Relaxed structures from a DFT study of an O vacancy near the interface of SiO2 on Si(111)

They can include metastable forms and reference structures, such as a clean host or a free molecule. Learned potentials proposed many of the starting structures, and made any amorphous part.

A periodic cell (H12O169Si364), relaxed in HSE06:
545
Lattice="11.5491 13.3358 0 -11.5491 13.3358 0 -0.2515 0.7446 30.4363" pbc="T T T"
Si -1.999 16.956 0.549
Si -2.001 3.619 0.567
Si -3.94 13.551 0.647
Si -0.101 0.286 0.7
Si 1.963 3.459 0.748
Si 0.026 6.903 0.74
Si 3.759 6.926 0.729
Si -5.951 10.329 0.703
Si -1.975 10.25 0.685
Si 1.851 10.275 0.735
Si 5.605 10.334 0.734
Si 7.607 13.537 0.659
Si -0.112 13.617 0.692
Si 1.977 16.786 0.718
Si 0.035 20.235 0.739
Si 3.762 20.27 0.742
Si -1.958 23.596 0.689
Si 1.853 23.613 0.74
Si -7.768 13.735 0.783
Si 3.786 13.726 0.78
Si -5.867 16.938 0.833
Si 5.684 16.934 0.829
Si -3.928 6.859 0.864
Si -3.929 20.187 0.861
Si -0.081 2.509 1.447
Si -3.965 9.169 1.376
Si 7.596 9.166 1.366
Si -9.692 12.524 1.444
Si 1.853 12.524 1.434
Si -3.892 15.805 1.402
Si -0.075 15.845 1.424
Si 7.654 15.798 1.405
Si 1.899 5.724 1.486
Si -1.936 5.803 1.491
Si -0.059 9.139 1.498
Si 3.749 9.144 1.531
Si -7.798 9.151 1.538
Si -5.874 12.527 1.498
Si -2.011 12.472 1.469
Si 5.676 12.528 1.528
Si 9.547 12.477 1.477
Si 1.906 19.05 1.48
Si -1.931 19.137 1.484
Si -0.052 22.471 1.502
Si -5.885 19.154 1.591
Si 5.667 19.152 1.588
Si -7.723 15.842 1.759
Si 3.829 15.836 1.751
Si -0.075 2.494 3.823
Si -1.964 5.8 3.846
Si -0.075 9.142 3.846
Si -3.936 9.158 3.77
Si 7.618 9.157 3.764
Si -9.7 12.499 3.816
Si -2.005 12.481 3.826
Si 1.847 12.5 3.809
Si 9.548 12.482 3.832
Si -3.9 15.808 3.788
Si -0.073 15.832 3.807
Si 7.647 15.806 3.793
Si -1.96 19.134 3.84
Si 1.875 19.107 3.847
Si -0.071 22.475 3.849
Si 1.872 5.775 3.851
Si -7.776 9.15 3.879
Si 3.77 9.146 3.874
Si -5.859 12.498 3.854
Si 5.69 12.501 3.875
Si -5.866 19.157 3.92
Si 5.685 19.155 3.919
Si -7.756 15.824 4.047
Si 3.792 15.823 4.041
Si -3.907 4.696 4.605
Si -2.014 8.04 4.6
Si 1.847 8.014 4.619
Si -5.838 8.056 4.642
Si 5.713 8.058 4.638
Si -7.786 11.384 4.636
Si -3.929 11.367 4.605
Si -0.073 11.376 4.605
Si 3.759 11.381 4.634
Si 7.623 11.364 4.607
Si -1.987 14.707 4.606
Si 9.559 14.705 4.614
Si -3.906 18.032 4.599
Si -0.054 18.029 4.648
Si 1.851 21.346 4.618
Si -2.012 21.373 4.599
Si -0.07 24.709 4.609
Si -0.058 4.695 4.652
Si 3.777 4.72 4.731
Si -9.721 14.7 4.663
Si -5.803 14.702 4.671
Si 1.826 14.701 4.656
Si 5.744 14.706 4.68
Si 3.78 18.054 4.73
Si -3.911 4.705 6.965
Si -0.066 4.701 7
Si -2.007 8.039 6.971
Si 1.85 8.025 6.97
Si -5.839 8.051 6.996
Si 5.711 8.052 6.992
Si -7.781 11.378 6.995
Si -3.922 11.364 6.967
Si -0.08 11.374 6.964
Si 3.765 11.377 6.993
Si 7.629 11.361 6.968
Si -9.716 14.696 7.017
Si -5.822 14.697 7.014
Si -1.995 14.707 6.97
Si 1.83 14.697 7.012
Si 5.725 14.7 7.02
Si 9.552 14.705 6.974
Si -3.91 18.039 6.958
Si -0.062 18.035 6.998
Si -2.005 21.372 6.969
Si 1.852 21.359 6.971
Si -0.077 24.708 6.966
Si 3.777 4.712 7.056
Si 3.78 18.047 7.056
Si 1.835 10.25 7.749
Si -0.091 0.246 7.786
Si -1.997 3.591 7.76
Si 1.846 3.586 7.796
Si -3.924 6.925 7.775
Si -0.075 6.931 7.762
Si 3.781 6.942 7.778
Si -5.847 10.273 7.775
Si -1.997 10.261 7.763
Si 5.701 10.273 7.772
Si -7.769 13.6 7.786
Si -3.905 13.578 7.771
Si -0.093 13.583 7.786
Si 3.775 13.601 7.781
Si 7.642 13.577 7.771
Si -5.824 16.929 7.763
Si -1.995 16.93 7.757
Si 1.851 16.922 7.798
Si 5.726 16.931 7.772
Si -3.923 20.258 7.767
Si -0.073 20.265 7.762
Si 3.782 20.277 7.783
Si -1.994 23.594 7.764
Si 1.838 23.584 7.75
Si -2.001 3.596 10.109
Si 1.845 3.589 10.142
Si -3.927 6.93 10.14
Si -0.065 6.932 10.12
Si 3.778 6.929 10.122
Si 1.825 10.242 10.101
Si -5.847 10.27 10.131
Si -1.997 10.265 10.129
Si 5.701 10.269 10.128
Si -7.772 13.6 10.15
Si -3.919 13.579 10.121
Si -0.101 13.582 10.142
Si 3.77 13.603 10.144
Si 7.629 13.578 10.12
Si 11.451 13.581 10.141
Si -5.82 16.927 10.105
Si -1.997 16.939 10.107
Si 1.855 16.925 10.146
Si 5.731 16.929 10.116
Si -3.925 20.259 10.13
Si -0.063 20.267 10.121
Si 3.78 20.266 10.127
Si -1.994 23.599 10.129
Si 1.828 23.577 10.105
Si -0.094 2.477 10.898
Si -1.987 5.824 10.889
Si 1.86 5.814 10.912
Si -0.091 9.14 10.942
Si -7.784 9.156 10.88
Si -3.917 9.162 10.916
Si 3.763 9.155 10.872
Si -9.71 12.459 10.879
Si -5.842 12.485 10.934
Si 1.834 12.459 10.879
Si 5.699 12.49 10.921
Si -7.75 15.848 10.891
Si -3.902 15.801 10.888
Si -0.089 15.818 10.89
Si 3.807 15.845 10.906
Si 7.644 15.795 10.898
Si -5.857 19.138 10.907
Si 5.693 19.14 10.916
Si -1.984 19.166 10.897
Si 1.863 19.151 10.918
Si -3.915 22.488 10.899
Si -0.089 22.474 10.947
Si -2.023 12.476 10.959
Si 9.529 12.478 10.953
Si -0.096 2.476 13.243
Si -1.972 5.828 13.234
Si 3.753 9.151 13.209
Si -9.721 12.445 13.222
Si 1.821 12.444 13.222
Si -3.89 15.798 13.235
Si -0.085 15.822 13.231
Si 7.655 15.788 13.248
Si -7.738 15.876 13.236
Si -1.968 19.177 13.248
Si 3.756 22.49 13.218
Si 1.869 5.812 13.271
Si -0.107 9.131 13.317
Si -3.916 9.167 13.276
Si -5.848 12.488 13.3
Si -2.053 12.486 13.331
Si 5.688 12.494 13.281
Si 9.501 12.487 13.322
Si 3.826 15.868 13.258
Si -5.867 19.125 13.264
Si 1.875 19.15 13.279
Si 5.684 19.128 13.275
Si -3.913 22.484 13.253
Si -0.105 22.467 13.325
Si -9.668 14.705 13.841
Si 1.884 14.705 13.839
Si -5.859 8.043 13.944
Si 5.688 8.039 13.928
Si -3.888 18.033 13.933
Si 7.661 18.026 13.936
Si -0.06 4.697 14.024
Si 1.859 8.032 14.043
Si -7.787 11.359 14.022
Si 3.758 11.357 14.01
Si -5.835 14.74 14.024
Si -0.055 18.039 14.029
Si -2.042 8.011 14.128
Si 7.574 11.343 14.107
Si -0.127 11.371 14.061
Si -1.979 14.722 14.114
Si 5.725 14.726 14.069
Si 9.559 14.712 14.142
Si 1.863 21.37 14.054
Si -0.12 24.711 14.053
Si -3.964 11.355 14.184
Si -7.785 18.062 14.18
Si 3.768 18.061 14.19
Si -2.04 21.361 14.158
Si -9.628 14.684 16.123
Si 1.922 14.681 16.12
Si 5.681 8.031 16.241
Si -3.862 18.004 16.246
Si 7.685 17.99 16.248
Si -5.865 8.044 16.258
Si -0.031 4.705 16.37
Si 1.866 8.035 16.394
Si -7.824 11.348 16.368
Si 3.719 11.343 16.352
Si -0.191 11.365 16.416
Si 5.731 14.724 16.432
Si -5.84 14.754 16.367
Si -0.022 18.049 16.377
Si 1.873 21.375 16.407
Si -0.181 24.713 16.405
Si -2.081 7.946 16.522
Si 7.513 11.307 16.487
Si -1.951 14.746 16.504
Si 9.577 14.726 16.548
Si -4.013 11.335 16.604
Si -7.789 18.071 16.624
Si 3.77 18.068 16.634
Si -2.078 21.317 16.572
Si -7.757 13.588 17.029
Si 3.785 13.576 17.034
Si -4.107 6.79 17.146
Si 1.749 10.275 17.079
Si -11.486 13.63 17.067
Si 0.063 13.624 17.058
Si 1.751 23.616 17.091
Si 1.809 3.451 17.152
Si -1.943 3.674 17.245
Si -0.049 6.923 17.166
Si 5.54 10.148 17.232
Si 7.612 13.547 17.213
Si -3.944 13.646 17.169
Si 1.817 16.783 17.157
Si -5.756 16.989 17.153
Si -1.939 17.019 17.23
Si 5.8 16.974 17.167
Si -4.103 20.138 17.153
Si -0.044 20.268 17.177
Si 3.843 7.055 17.29
Si -6.002 10.159 17.267
Si -2.071 10.165 17.303
Si 3.849 20.391 17.307
Si -2.095 23.576 17.281
H -7.814 13.623 18.508
H 3.701 13.586 18.512
O -11.014 13.794 18.649
O 0.541 13.79 18.637
O 1.517 2.992 18.727
O -4.644 6.475 18.697
O 1.631 10.314 18.709
O 1.548 16.313 18.733
O -4.651 19.819 18.699
O 1.624 23.654 18.721
O -4.123 13.867 18.793
O -5.426 17.231 18.76
O 6.151 17.218 18.77
O -1.821 3.924 18.879
O 4.133 7.463 18.887
O -6.312 9.858 18.88
O 5.251 9.865 18.854
O -2.01 9.951 18.95
O 7.465 13.44 18.851
O -1.827 17.256 18.867
O 4.134 20.789 18.907
O -2.131 23.618 18.933
Si 0.179 6.827 19.496
Si 1.202 14.954 19.548
Si 0.165 20.17 19.506
Si -10.364 14.972 19.552
Si -5 18.527 19.642
Si 6.566 18.523 19.647
Si -7.017 8.74 19.85
Si 4.542 8.747 19.825
H 1.228 5.849 19.862
H 1.206 19.193 19.894
O -1.299 19.619 20.036
O -1.274 6.277 20.052
O 0.618 8.289 20.103
Si 1.616 9.575 20.134
O -3.561 11.683 20.085
O 0.592 21.637 20.108
Si 1.603 22.914 20.147
Si -2.022 4.835 20.214
Si -3.519 13.288 20.157
Si -2.036 18.17 20.198
Si 8.118 12.987 20.257
O -2.013 13.809 20.348
O -9.021 14.44 20.275
O 2.527 14.393 20.28
Si -2.647 10.386 20.37
O -3.627 18.261 20.446
Si -2.704 24.077 20.385
O -3.613 4.937 20.459
O 3.149 9.221 20.493
O 9.464 13.869 20.455
O 3.132 22.541 20.508
O 0.113 1.919 20.718
O 0.13 15.241 20.714
O -6.243 18.735 20.668
O 5.318 18.72 20.67
O -3.571 9.255 21.049
O -3.728 22.965 20.961
O -6.026 8.513 21.133
O 5.532 8.513 21.108
O 1.117 10.658 21.211
O 1.118 24.002 21.225
O -1.492 10.716 21.427
O 7.111 13.4 21.439
O -4.35 13.796 21.407
Si -0.909 14.237 21.436
O -1.491 24.073 21.449
O -1.431 4.162 21.536
Si 10.638 14.262 21.479
O 4.771 14.6 21.523
O -6.781 14.708 21.535
O -1.431 17.5 21.515
Si 3.18 14.741 21.707
Si -8.375 14.801 21.701
O -0.162 12.902 21.938
O -0.149 26.257 21.948
Si -4.841 9.169 22.048
Si 6.663 9.262 22.02
Si -0.117 11.291 22.015
Si -0.112 24.645 22.031
O 2.767 16.248 22.144
O -8.794 16.301 22.147
Si 5.201 18.832 22.28
Si -6.349 18.877 22.278
Si 6.033 14.097 22.385
Si -5.516 14.217 22.393
O 1.397 6.786 22.592
O -5.242 10.63 22.618
O 1.399 20.138 22.59
O -4.909 6.088 22.684
O 6.123 10.629 22.692
O -1.518 15.128 22.651
O 10.083 15.15 22.721
O -4.899 19.456 22.658
O 3.954 6.47 22.77
O 3.952 19.758 22.765
Si -1.076 3.388 22.891
O 2.645 13.744 22.874
O -8.898 13.783 22.854
Si -1.102 16.694 22.857
H 0.597 7.159 22.961
H 0.625 20.561 22.962
O 5.148 17.414 23.051
O -6.411 17.47 23.067
O 0.473 3.516 23.212
O 6.667 15.323 23.216
O 0.45 16.785 23.185
O -5.959 12.991 23.314
O -4.34 21.774 23.328
O -4.438 8.402 23.436
O -4.946 15.361 23.36
Si 2.024 3.409 23.528
O 0.021 10.833 23.542
O 5.536 13.023 23.463
Si 2.004 16.708 23.504
Si 2.568 6.347 23.622
Si 2.561 19.66 23.611
O 0.022 24.184 23.558
Si -5.508 11.573 23.897
Si -4.528 6.896 24.011
Si 5.965 11.571 23.984
Si -4.47 20.285 23.956
O 2.511 4.814 24.096
Si 6.05 16.543 24.066
Si -5.539 16.632 24.131
O -1.82 17.367 24.123
O 2.471 18.122 24.06
O -1.782 4.072 24.156
Si -9.28 14.046 24.412
Si 2.239 14.034 24.423
O -3.145 6.319 24.65
O -3.092 19.685 24.593
O -10.793 13.594 24.682
O 0.715 13.596 24.664
O -9.214 15.636 24.661
O 2.315 15.624 24.658
O 7.273 17.332 24.736
O -6.73 11.061 24.81
O -4.303 17.418 24.776
O 4.772 11.062 24.928
O 7.302 11.699 24.902
O -4.218 11.753 24.872
H -1.733 13.128 24.887
H 9.861 13.094 24.901
O 2.357 7.164 25.013
Si 0.685 10.583 24.979
O 2.262 10.885 25.029
Si -2.884 18.121 25.044
O -5.689 20.07 25.025
O 2.365 20.46 25.014
Si 0.724 23.917 24.973
O 2.302 24.217 24.962
Si -2.899 4.755 25.066
O 5.794 19.989 25.057
O 0.552 9.021 25.31
O 5.101 16.071 25.291
O 0.592 22.353 25.299
O -8.243 13.253 25.362
O 3.244 13.26 25.418
O -6.506 16.202 25.35
Si -8.004 11.67 25.593
Si -0.476 13.075 25.629
Si -0.431 26.396 25.645
Si 3.489 11.685 25.677
O -0.054 11.553 26.035
Si 1.455 7.943 26.101
Si 1.471 21.259 26.095
O 0.01 24.88 26.055
Si -4.023 11.994 26.464
Si 7.529 11.963 26.486
O -2.492 4.629 26.626
O -2.445 18.003 26.599
Si 5.718 19.577 26.625
Si -5.797 19.665 26.596
O 7.542 13.534 26.848
O -4.054 13.562 26.839
Si 5.093 16.523 26.849
O -2.626 11.32 26.924
O 8.929 11.282 26.924
O -0.597 13.981 26.948
Si -6.453 16.63 26.908
O 5.753 17.999 26.928
O 0.337 7.13 26.97
O 10.981 13.968 26.961
O -5.769 18.097 26.966
O 0.34 20.464 26.964
O -4.513 6.94 27.197
O 4.38 6.859 27.223
O 2.452 8.596 27.201
O -7.793 11.449 27.185
O -4.489 20.38 27.172
O 2.475 21.903 27.19
O -5.196 11.278 27.279
O 6.345 11.288 27.322
O 3.72 11.492 27.268
O 4.365 20.11 27.293
O 3.635 16.574 27.52
O -7.902 16.678 27.595
O 5.933 15.45 27.698
O -5.608 15.53 27.719
O -0.614 3.157 27.799
O -0.937 9.369 27.796
O 8.498 15.73 27.845
O -3.042 15.755 27.781
O -0.602 16.5 27.8
O -0.915 22.705 27.806
Si -2.13 3.702 27.903
O -9.97 15.136 27.923
Si -2.116 17.058 27.876
Si -0.016 1.672 28.047
Si 3.755 8.1 28.021
O -6.654 9.221 27.992
Si -6.539 10.827 28.004
Si -4.242 14.718 27.951
Si 7.311 14.674 27.967
Si -0.037 15 28.048
O 1.561 15.09 27.951
Si 3.769 21.408 28.022
O -2.081 7.041 28.103
Si -0.649 7.786 28.083
O 4.863 9.262 28.055
Si -2.264 10.258 28.085
Si 4.994 10.865 28.054
O -2.071 20.386 28.117
Si -0.634 21.121 28.086
Si -2.231 23.602 28.115
O -3.501 9.214 28.186
Si -3.583 7.606 28.293
Si -3.567 20.962 28.32
O -3.47 22.571 28.294
Si -8.845 15.991 28.699
Si 2.713 15.95 28.679
O -2.319 4.426 29.344
O -2.324 17.764 29.325
O -4.236 14.109 29.443
O -0.436 1.095 29.495
O 0.002 7.624 29.544
O 3.396 7.662 29.522
O -2.117 11.056 29.476
O -6.492 11.314 29.532
O 7.294 14.064 29.459
O -0.482 14.422 29.488
O 0.023 20.952 29.543
O 3.401 21.04 29.537
O -2.058 24.434 29.482
O 2.004 3.829 29.591
O 5.064 11.365 29.573
O -8.03 14.928 29.623
O 3.536 14.906 29.617
O 2.045 17.153 29.563
O -4.257 7.248 29.697
H 1.615 10.972 29.681
O -4.264 20.548 29.698
H 1.619 24.312 29.685
H -6.279 17.703 29.79
H 5.278 17.695 29.784
